Calculated properties

1. Mg5NiIn in P4/mmm: WC N(E) within ~0.2 eV of E_F 0.396 states/eV per atom
2. A15 Nb3Si in Pm-3n, +0.8% uniaxial strain along [001]: r²SCAN N(E) within ~0.2 eV of E_F 1.265 states/eV per atom, strain-induced change in total energy 0.375 meV per atom, uniaxial tensile stress (negative in compression) 1.348 GPa
3. rhombohedral Pb2Se3 in R-3m, rhombohedral: rVV10 N(E) within ~0.2 eV of E_F 0.693 states/eV per atom
4. orthorhombic AgCu5Sn2 in Pmm2, orthorhombic: HSE12s N(E) within ~0.2 eV of E_F 0.201 states/eV per atom
5. hexagonal arsenic(II) sulfide in P63mc, hexagonal: SCAN+rVV10 N(E) within ~0.2 eV of E_F 0.735 states/eV per atom, average electron speed at the Fermi level 4.144 10⁵ m/s, ΔE (vs. C2/c phase) 578.3 meV per atom
6. tetragonal ordered Ta2.5Nb0.5Si2 in P4/m, tetragonal: HSE06 N(E) within ~0.2 eV of E_F 0.430 states/eV per atom
7. tetragonal CHfN3Ti3 in P4/mmm, tetragonal: PBEsol+SOC N(E) within ~0.2 eV of E_F 0.384 states/eV per atom
8. CsCl-type MnRh: HSE06 N(E) within ~0.2 eV of E_F 0.435 states/eV per atom, spin polarization ratio near the Fermi energy 38.31 %, highest spin moment of any atom 4.088 μ_B; vs experiment: MnRh (tetragonal CuAu (L1_0) type, P4/mmm): ordered moment = 2.3 μB (for Mn, 77 K, neutron diffraction)
9. hexagonal CSiTi2 in P63/mmc, hexagonal: r2SCAN+SOC (remark: doubtful) N(E) within ~0.2 eV of E_F 0.365 states/eV per atom
10. rhombohedral AlAuSr2 in R3m, rhombohedral: r²SCAN N(E) within ~0.2 eV of E_F 0.777 states/eV per atom, average electron speed at the Fermi level 3.998 10⁵ m/s
11. trigonal CoMo3Ni2Si3 in P3m1, trigonal, on the lattice of Nb3CoNi2Si3: MS-B86bl (remark: doubtful) N(E) within ~0.2 eV of E_F 0.617 states/eV per atom
12. cubic scandium monophosphide in Fm-3m, cubic, on the lattice of GaP: HSE12s N(E) within ~0.2 eV of E_F 0.088 states/eV per atom